First-principles data

Compound, System, Functional, Remark, Result
a 4-atom Pd cluster on Pt(111), unreacted with the surface, GGA-PBEsol, the same calculation in r2SCAN+rVV10 missed its lab check, energy of the heaped or upright form less the flat-lying form 1.15 eV
gas-phase protolysis NbCp(CO)4 + HI → NbI(CO)4 + CpH, -, transition-state theory with Eckart tunneling on PBE0-D3(BJ)//ωB97X-D3(BJ), the same calculation in ωB97M-V missed its lab check on rates, "log10 of the rate constant in cm³ molecule⁻¹ s⁻¹ (100 °C, high-pressure limit) -29.9; log10 of the rate constant in cm³ molecule⁻¹ s⁻¹ (200 °C, high-pressure limit) -26.6; log10 of the rate constant in cm³ molecule⁻¹ s⁻¹ (300 °C, high-pressure limit) -24.4; log10 of the rate constant in cm³ molecule⁻¹ s⁻¹ (400 °C, high-pressure limit) -22.8"